With PBEsol+DMFT, we obtain for MnCr2Se4 [P-1] a maximum long-time d-shell magnetic moment in the paramagnetic phase of 4.550 μB and a max. d-shell μ_inst of 4.605 μB. With PBEsol+DMFT, we obtain for V4ZnC2Sb [P-6m2] a maximum long-time d-shell magnetic moment in the paramagnetic phase of 0.245 μB, a max. d-shell μ_inst of 1.831 μB and a quasiparticle mass renormalization of 1.269. Calculations on Co3Cr [Pm-3m] (keeping the CrPd3 lattice) with PBEsol+DMFT yield a maximum long-time d-shell magnetic moment in the paramagnetic phase of 4.446 μB and a max. d-shell μ_inst of 4.517 μB. Calculations on MAX-phase niobium gallium carbide with PBEsol+DMFT yield a maximum long-time d-shell magnetic moment in the paramagnetic phase of 0.072 μB, a max. d-shell μ_inst of 1.695 μB and a quasiparticle mass renormalization of 1.079. Calculations on CuSeO3 (copper(II) selenite) [P-1] (under 2 GPa pressure) with PBEsol+DMFT (remark: not the ground state) yield a maximum long-time d-shell magnetic moment in the paramagnetic phase of 0.872 μB and a max. d-shell μ_inst of 0.947 μB. Calculations on Pd5Ta [Cmmm] (ε_biax = +0.8% in the (010) plane) with PBEsol+DMFT yield a maximum long-time d-shell magnetic moment in the paramagnetic phase of 0.008 μB, a max. d-shell μ_inst of 0.744 μB and a quasiparticle mass renormalization of 1.024. Calculations on PdFe4Ta [F-43m] with PBEsol+DMFT yield a maximum long-time d-shell magnetic moment in the paramagnetic phase of 1.353 μB, a max. d-shell μ_inst of 2.168 μB and a quasiparticle mass renormalization of 3.153. Calculations on CoFeTiSi [F-43m] (keeping the CrFeCoSi lattice) with PBEsol+DMFT yield a maximum long-time d-shell magnetic moment in the paramagnetic phase of 0.406 μB, a max. d-shell μ_inst of 1.638 μB and a quasiparticle mass renormalization of 1.616. Calculations on Nb2TiCN2 [P3m1] with PBEsol+DMFT yield a maximum long-time d-shell magnetic moment in the paramagnetic phase of 0.174 μB, a max. d-shell μ_inst of 1.630 μB and a quasiparticle mass renormalization of 1.159. With PBEsol+DMFT, we obtain for CrBa2SbO6 [C2/m] (keeping the Sr2CrSbO6 lattice) a maximum long-time d-shell magnetic moment in the paramagnetic phase of 2.918 μB and a max. d-shell μ_inst of 3.054 μB. With PBEsol+DMFT, we obtain for FeGaO3 [P63/mmc] (remark: not the ground state) a maximum long-time d-shell magnetic moment in the paramagnetic phase of 4.767 μB and a max. d-shell μ_inst of 4.788 μB. Calculations on CaCo2B2O [I4/mmm] with PBEsol+DMFT yield a maximum long-time d-shell magnetic moment in the paramagnetic phase of 0.050 μB, a max. d-shell μ_inst of 1.384 μB and a quasiparticle mass renormalization of 1.240.